Computed values

| Formula | System | Method | Remark | Result |
|---|---|---|---|---|
| gas-phase dissociation YMeCl2⁺ → YCl2⁺ + CH3 | - | ωB97M-V//ωB97X-D3(BJ) | not checked against measurements | ΔE of dissociation at 0 K 0.89 eV |
| shorted FeCAP made of (001)-oriented Pca21 Hf0.5Zr0.5O2 and (100)-oriented, oxygen-terminated RuO2 electrodes | 4 cation planes thick, ordered alloy, rutile RuO2 strained to fit the film, abrupt single-domain model, polarization counted from cubic fluorite, polarity named as it started, at the interface that the polarization points away from | r2SCAN+rVV10 | not checked against measurements; the film distorted out of its phase; the film reconstructed here | areal density of O(film)–Ru(electrode) contacts 7.6 per nm²; min. contact length (film O to electrode Ru) 1.85 Å; mean interfacial bond length between film O and electrode Ru 1.96 Å; areal density of Hf(film)–O(electrode) contacts 6.3 per nm²; min. contact length (film Hf to electrode O) 2.07 Å; mean interfacial bond length between film Hf and electrode O 2.31 Å |
| W (110), bare | reaction HfCp(OMe)3 → C8H13HfO3* + H* (by C-H scission; HfCp(OMe)3 = (cyclopentadienyl)trimethoxohafnium) at a full inhibitor layer of acetic acid (bound by AcOH → C2H3O2* + ½ H2; 7.4 per nm²), less one molecule per cell,, in-plane cell area 1.48 nm² | optB88-vdW//r2SCAN+rVV10 | not checked against measurements; other bonds change too | reaction energy from the separated reactants to the adsorbed products -0.39 eV |
| amorphous multicomponent oxide with In, Ga and Zn cations in a mole ratio of 1:1:4 | O atom (bonded to 1 Ga and 3 Zn; 3.41 Å from the defect) at interstitial H (charge +1; as a hydroxyl; nearest metals Zn at 2.3 Å, Ga at 2.4 Å, Ga at 2.7 Å, Zn at 2.8 Å and Zn at 3.2 Å) | r2SCAN meta-GGA | such values missed their lab check; a learned potential made the glass; includes a lasting rearrangement of the glass | NQCC C_Q for ¹⁷O -2.75 MHz; quadrupolar asymmetry 0.15 |
| reaction CH3C(CH2)C(CH3)CH3* → dmbd* + H* on Ru(0001) | dmbd: 2,3-dimethylbutadiene | harmonic transition-state theory on rev-vdW-DF2 | this method missed its lab check on barriers | log10 of the rate constant of the forward reaction in s⁻¹ at 200 °C 11.4; log10 of the rate constant of the forward reaction in s⁻¹ at 300 °C 11.6; log10 of the rate constant of the forward reaction in s⁻¹ at 400 °C 11.8; log10 of the reverse rate constant in s⁻¹ at 300 °C, per site at unit coverages 5.0 |
| gas-phase dissociation SnCl4(PH3)⁺ (in loosely held pieces) → SnCl3(PH3) + Cl⁺ | - | ωB97M-V//ωB97X-D3(BJ) | not checked against measurements; DFT may falsely share the charge between the ion's pieces | ΔE of dissociation at 0 K 7.25 eV |
| Ba-substituted polar orthorhombic Hf0.5Zr0.5O2 with Ba on 3.12% of cation sites and 1.56% of the O sites vacant to compensate it | (001) film, in-plane biaxial strain 0%, a single quasi-random Zr16Hf15BaO63 configuration | HSE06 on r2SCAN+rVV10 geometries | not checked against measurements | calculated band gap (counting any defect levels) 5.41 eV |
| a-In-Zn-O (cation ratio In:Zn = 5:1) | In atom (bonded to 5 O at 2.08 to 2.26 Å), quenched sample no. 1, free of defects | r2SCAN meta-GGA | such values missed their lab check, which had only other elements; a learned potential made the glass | C_Q (e²qQ/h) of ¹¹⁵In 297 MHz; quadrupolar asymmetry 0.72 |